{"formula": "AlBaZn2", "sg": "R-3m, rhombohedral", "xc": "MS2", "formation energy per atom [eV/atom]": -0.17}
{"formula": "CuIrNbPt", "sg": "Pmmm, orthorhombic", "xc": "PBEsol+SOC", "remark": "doubtful: it includes the strain energy of another functional's geometry", "formation energy per atom [eV/atom]": -0.32}